First-principles data

Q: What does PBEsol give for Ga3AlP2As2 (R3m)?
A: The minimum optical phonon frequency ω_min at the Γ point (imaginary modes negative) is 53.56 cm⁻¹.

Q: What does r2SCAN give for SrScZn4 (Pmmm)?
A: The minimum optical phonon frequency ω_min at the Γ point (imaginary modes negative) is 85.95 cm⁻¹.

Q: What does PBEsol give for SrCa4CdSe6 (C2/m) (-2.4% biaxial strain in the (010) plane)?
A: The minimum optical phonon frequency ω_min at the Γ point (imaginary modes negative) is 51.95 cm⁻¹, the direction-averaged optical dielectric constant is 6.432 and the static refractive index n(0) averaged over directions is 2.536.

Q: What does PET-OMAD-S (machine-learned potential) give for AgCu2Zn4 (I4/mmm)?
A: The minimum optical phonon frequency ω_min at the Γ point (imaginary modes negative) is 52.18 cm⁻¹.

Q: What does Stillinger-Weber (force field) give for HgZn3Te4 (Amm2)?
A: The minimum optical phonon frequency ω_min at the Γ point (imaginary modes negative) is 47.15 cm⁻¹.

Task: estimate the SOGGA11 result for GaAlNP (P3m1) (-1.5% uniaxial strain along [11-20]).
Answer: minimum optical phonon frequency ω_min at the Γ point (imaginary modes negative) 73.38 cm⁻¹

Q: What does SevenNet-0 (machine-learned potential) give for K2TaRuO6 (Fm-3m) (remark: not the ground state)?
A: The minimum optical phonon frequency ω_min at the Γ point (imaginary modes negative) is 124.0 cm⁻¹.

Q: What does WC give for InSnSb (P63mc)?
A: The minimum optical phonon frequency ω_min at the Γ point (imaginary modes negative) is 50.17 cm⁻¹.

Task: estimate the MEAM (force field) result for CoPd5 (P-62m).
Answer: minimum optical phonon frequency ω_min at the Γ point (imaginary modes negative) 113.1 cm⁻¹

Q: What does PBEsol give for MgYCo4 (F-43m)?
A: The minimum optical phonon frequency ω_min at the Γ point (imaginary modes negative) is 143.4 cm⁻¹.

Task: estimate the r2SCAN result for KInS2 (I-4m2).
Answer: minimum optical phonon frequency ω_min at the Γ point (imaginary modes negative) 79.34 cm⁻¹, orientation-averaged phonon thermal conductivity at 300 K 2.863 W/mK, κ_L (⊥ c, 300 K) 3.709 W/mK, κ_L along the c axis at 300 K 1.170 W/mK and isotopically pure lattice thermal conductivity κ_pure at 300 K, averaged over x, y and z 2.879 W/mK

Q: What does HSE06 give for RbMg4P2As (P4/mmm)?
A: The minimum optical phonon frequency ω_min at the Γ point (imaginary modes negative) is 29.11 cm⁻¹.

Task: estimate the r2SCAN result for TiNbAl (P63/mmc).
Answer: minimum optical phonon frequency ω_min at the Γ point (imaginary modes negative) 119.3 cm⁻¹

Task: estimate the PET-OMAD-S (machine-learned potential) result for Al5PAs3Sb (Imm2).
Answer: minimum optical phonon frequency ω_min at the Γ point (imaginary modes negative) 59.45 cm⁻¹

Task: estimate the PBEsol result for Sr2Cu2SSeF2 (P4mm).
Answer: minimum optical phonon frequency ω_min at the Γ point (imaginary modes negative) 64.54 cm⁻¹, direction-averaged optical dielectric constant 5.832 and static refractive index n(0) averaged over directions 2.415

Task: estimate the PET-MAD-S 1.6 (machine-learned potential) result for Fr6Se2IBr (P-6m2).
Answer: minimum optical phonon frequency ω_min at the Γ point (imaginary modes negative) -38.12 cm⁻¹